{"compound": "Pd5MgTe4", "space_group": "No. 5", "method": "DFT (PBEsol)", "shear modulus G [GPa]": 24, "Young's modulus (Y) [GPa]": 64}